{"formula": "ScInTe₂", "sg": "P6₃/mmc", "xc": "MACE-MPA-0 (machine-learned potential)", "Hill shear modulus [GPa]": 19.13, "Young's modulus E in the Hill approximation [GPa]": 46.81, "C11 [GPa]": 51.60, "C12 [GPa]": 15.44, "C13 [GPa]": 15.93, "C33 [GPa]": 56.29}
{"formula": "K2Rb2SeSO6", "sg": "P3m1", "xc": "SevenNet-0 (machine-learned potential)", "Hill shear modulus [GPa]": 6.45, "Young's modulus E in the Hill approximation [GPa]": 17.64, "C11 [GPa]": 44.69, "C12 [GPa]": 18.65, "C13 [GPa]": 13.65, "C33 [GPa]": 26.23}
{"formula": "Y₄CNO₂", "sg": "I4/mmm", "xc": "MACE-MPA-0 (machine-learned potential)", "Hill shear modulus [GPa]": 102.5, "Young's modulus E in the Hill approximation [GPa]": 249.6, "C11 [GPa]": 285.7, "C12 [GPa]": 72.93, "C13 [GPa]": 70.27, "C33 [GPa]": 329.8}
{"formula": "CdZn₅S₃Se₃", "sg": "P3m1", "xc": "PET-OMat-S (machine-learned potential)", "Hill shear modulus [GPa]": 27.08, "Young's modulus E in the Hill approximation [GPa]": 70.39, "C11 [GPa]": 99.96, "C12 [GPa]": 39.25, "C13 [GPa]": 34.00, "C33 [GPa]": 112.2}
{"formula": "Cu₃Al₃SeS₅", "sg": "P31m", "xc": "SevenNet-0 (machine-learned potential)", "Hill shear modulus [GPa]": 22.90, "Young's modulus E in the Hill approximation [GPa]": 61.96, "ω_max(Γ) of the simulation cell [1/cm]": 486.2, "enthalpy of mixing ΔH_mix from the P3m1 end members CuAlSe₂ and CuAlS₂ [meV atom⁻¹]": 12.59, "Poisson's ratio (Hill)": 0.353, "longitudinal wave velocity of the polycrystalline aggregate [km s⁻¹]": 5.266}
{"formula": "ordered Sn₀.₇₅Ge₀.₂₅Se₂", "sg": "C2", "xc": "PBEsol", "Hill shear modulus [GPa]": 7.99, "Young's modulus E in the Hill approximation [GPa]": 20.12, "ω_max(Γ) of the simulation cell [1/cm]": 281.8, "enthalpy of mixing ΔH_mix from the I4̄2d end members GeSe₂ and SnSe₂ [meV atom⁻¹]": 0.515, "Poisson's ratio (Hill)": 0.259, "longitudinal wave velocity of the polycrystalline aggregate [km s⁻¹]": 2.224}
{"formula": "ordered YSb₀.₂₅As₀.₇₅", "sg": "Pm3̄m", "xc": "PBEsol", "Hill shear modulus [GPa]": 50.03, "Young's modulus E in the Hill approximation [GPa]": 123.5, "ω_max(Γ) of the simulation cell [1/cm]": 223.1, "enthalpy of mixing ΔH_mix from the Fm3̄m end members YSb and YAs [meV atom⁻¹]": 44.21, "Poisson's ratio (Hill)": 0.235, "longitudinal wave velocity of the polycrystalline aggregate [km s⁻¹]": 4.977}
{"formula": "Mg₂PdSi₂", "sg": "P4/mbm", "xc": "PET-OMAD-S (machine-learned potential)", "Hill shear modulus [GPa]": 42.20, "Young's modulus E in the Hill approximation [GPa]": 110.0, "C11 [GPa]": 204.5, "C12 [GPa]": 72.65, "C13 [GPa]": 44.59, "C33 [GPa]": 132.1}
{"formula": "ordered Sc₀.₅In₀.₅N", "sg": "Pmn2₁", "xc": "PET-OMAD-S (machine-learned potential)", "Hill shear modulus [GPa]": 44.71, "Young's modulus E in the Hill approximation [GPa]": 120.9, "Poisson's ratio (Hill)": 0.352, "longitudinal wave velocity of the polycrystalline aggregate [km s⁻¹]": 6.101, "vt (polycrystal) [km s⁻¹]": 2.914, "Debye characteristic temperature from elastic data [K]": 397.4}
{"formula": "AuSi₂P₃", "sg": "Imm2", "xc": "MACE-MPA-0 (machine-learned potential)", "Hill shear modulus [GPa]": 27.74, "Young's modulus E in the Hill approximation [GPa]": 75.37, "Poisson's ratio (Hill)": 0.358, "longitudinal wave velocity of the polycrystalline aggregate [km s⁻¹]": 5.041, "vt (polycrystal) [km s⁻¹]": 2.368, "Debye characteristic temperature from elastic data [K]": 295.6}
{"formula": "Zr4Au", "sg": "I4/mmm", "xc": "MACE-MPA-0 (machine-learned potential)", "Hill shear modulus [GPa]": 31.58, "Young's modulus E in the Hill approximation [GPa]": 86.42, "C11 [GPa]": 163.2, "C12 [GPa]": 71.48, "C13 [GPa]": 102.2, "C33 [GPa]": 112.6}
{"formula": "In5AlSb6", "sg": "Pmm2", "xc": "PBEsol", "Hill shear modulus [GPa]": 21.46, "Young's modulus E in the Hill approximation [GPa]": 55.39, "Poisson's ratio (Hill)": 0.290, "theoretical Vickers hardness (Hv, empirical model) [GPa]": 3.241, "longitudinal wave velocity of the polycrystalline aggregate [km s⁻¹]": 3.643, "vt (polycrystal) [km s⁻¹]": 1.980}
{"formula": "TiAlMoNi", "sg": "Cmm2", "xc": "MACE-MPA-0 (machine-learned potential)", "remark": "doubtful: the cell is unstable against strain in DFT", "Hill shear modulus [GPa]": 38.84, "Young's modulus E in the Hill approximation [GPa]": 107.7, "Poisson's ratio (Hill)": 0.387, "longitudinal wave velocity of the polycrystalline aggregate [km s⁻¹]": 5.564, "vt (polycrystal) [km s⁻¹]": 2.391, "Debye characteristic temperature from elastic data [K]": 333.6}
{"formula": "SrSWO₆", "sg": "P3", "xc": "r2SCAN", "Hill shear modulus [GPa]": 18.87, "Young's modulus E in the Hill approximation [GPa]": 50.40, "C11 [GPa]": 90.19, "C12 [GPa]": 62.20, "C13 [GPa]": 38.61}
{"formula": "TiNiGa", "sg": "I4mm", "xc": "MACE-MPA-0 (machine-learned potential)", "Hill shear modulus [GPa]": 51.96, "Young's modulus E in the Hill approximation [GPa]": 138.6, "C11 [GPa]": 166.0, "C12 [GPa]": 118.5, "C13 [GPa]": 123.4, "C33 [GPa]": 194.9}
{"formula": "Sc₂AlF₉", "sg": "P3̄m1", "xc": "PBEsol", "Hill shear modulus [GPa]": 49.96, "Young's modulus E in the Hill approximation [GPa]": 129.4, "ω_max(Γ) of the simulation cell [1/cm]": 686.1, "enthalpy of mixing ΔH_mix from the Pm3̄m end members AlF₃ and ScF₃ [meV atom⁻¹]": -2.003, "Poisson's ratio (Hill)": 0.295, "longitudinal wave velocity of the polycrystalline aggregate [km s⁻¹]": 7.941}